First-principles data

PET-OMat-S (machine-learned potential) run on AlBN2 (P-4m2, no. 115), -3% isotropic strain within the (110) plane finished: E_strain = 24.18 meV atom⁻¹, mean biaxial stress (tension positive) = -16.27 GPa
MACE-MPA-0 (machine-learned potential) run on Rh4NiPtZn6 (I4/mmm, no. 139) finished: formation energy per atom = -0.4 eV atom⁻¹
r²SCAN+D3(BJ) run on C20H10N2 (P-1), at 2 GPa finished: lowest optical phonon frequency at Γ (imaginary shown as negative) = 53.42 cm-1
r²SCAN run on BaMgAg2Al (F222, no. 22), ordered F222 structure finished: calculated Eg = 0.0 eV
r²SCAN run on GaB4AsSb4 (Cm, no. 8) finished: average B-site bond length (4 nearest neighbors) = 2.264 angstrom
GGA-PBEsol run on Cu5Zn4Ga (P4/mmm, no. 123) finished: DOS within ~0.2 eV of EF = 0.234 states/eV per atom
r²SCAN run on VPt7 (Fm-3m, no. 225), at a pressure of 4 GPa finished: volume = 15 Å³/atom
r²SCAN run on sodium monouranate (Na2UO4) (Cmmm, no. 65) (remark: without LO-TO splitting) finished: highest-frequency Γ mode without LO–TO splitting = 690 cm-1
r²SCAN-L run on Zr3IrCu2Al3 (P-62m, no. 189), at a pressure of 12 GPa finished: DOS within ~0.2 eV of EF = 0.749 states/eV per atom
GGA-PBEsol run on LiZrPdGa (P-43m, no. 215), at the lattice parameters of LiZrPdAl finished: DOS within ~0.4 eV of EF = 0.287 states/eV per atom
HSE06+D3(BJ) run on H4Hg2As2BrCl (Pmm2, no. 25) finished: calculated min. direct gap = 2.968 eV
r²SCAN run on Cd7SSe5Te (R3m, no. 160) finished: formation energy per atom = -0.6 eV atom⁻¹
rev-vdW-DF2 run on ordered MoS0.75Se0.25Te (P3m1, no. 156) finished: formation energy per atom = -0.5 eV atom⁻¹
LAK run on TiNbSn2As2 (P4mm, no. 99), +3% isotropic strain within the (001) plane finished: DOS within ~0.2 eV of EF = 0.368 states/eV per atom
PBEsol+SOC run on NiGaPb2O6 (R3, no. 146) finished: DOS within ~0.2 eV of EF = 0.319 states/eV per atom, maximum local spin moment = 1.510 μ_B, largest orbital moment magnitude on any atom = 0.139 μ_B
GGA-PBEsol run on YHfGe (P4/nmm, no. 129) finished: formation energy per atom = -0.7 eV atom⁻¹
r²SCAN run on chalcopyrite cadmium germanium arsenide (I-42d, no. 122) finished: a-axis lattice constant = 5.984 angstrom, length of lattice vector c = 11.31 angstrom, mass per unit volume = 5.494 g/cc, average nearest-neighbor distance = 2.498 angstrom, shortest Cd–neighbor distance in the first coordination shell = 2.649 angstrom, longest Cd bond length in the first coordination shell = 2.649 angstrom; vs measured: a = 5.943, c = 11.217 Å (chalcopyrite, 298 K), density 5.6 g/cm³ (chalcopyrite, 298 K, crystalline)
PBEsol+U run on Cu2MnZrS4 (Fmm2, no. 42) (remark: doubtful) finished: hole effective mass (harmonic mean over directions) = 1.291 m₀
LDA run on HfH2S2 (C2/m, no. 12) (remark: doubtful: it includes the strain energy of another functional's geometry) finished: formation energy per atom = -1.0 eV atom⁻¹
SevenNet-l3i5 (machine-learned potential) run on Fe3Pt2Co5 (P4/mmm, no. 123) finished: G_VRH = 57.42 GPa, Hill Young's modulus EH = 157.5 GPa, second-order elastic constant C11 = 221.7 GPa, second-order elastic constant C12 = 198.2 GPa, second-order elastic constant C13 = 190.4 GPa, second-order elastic constant C33 = 233.7 GPa
MACE-MPA-0 (machine-learned potential) run on AgZnNbO4 (C2, no. 5), ordered C2 structure finished: G_VRH = 31.58 GPa, Hill Young's modulus EH = 83.56 GPa, highest Γ-point phonon frequency of the simulation cell = 772.2 cm-1, E − E(I-4 ordering) = 24.44 meV atom⁻¹, Poisson's ratio (Voigt–Reuss–Hill average) = 0.323, longitudinal sound speed in the polycrystalline material = 4.564 km/s
r²SCAN-L run on Co3PtPd (R3m), no spin finished: DOS within ~0.4 eV of EF = 2.240 states/eV per atom
HSE06 run on Ba2MnO3 (P-3m1, no. 164), at a pressure of 4 GPa finished: length of lattice vector c = 8.852 angstrom, mass per unit volume = 6.337 g/cc, average nearest-neighbor distance = 2.503 angstrom, shortest O–neighbor distance in the first coordination shell = 2.358 angstrom, longest O bond length in the first coordination shell = 2.662 angstrom, volumetric strain = -3.952 %
GGA-PBEsol run on Ti2GeSiO8 (I-4) finished: calculated Eg = 2.6 eV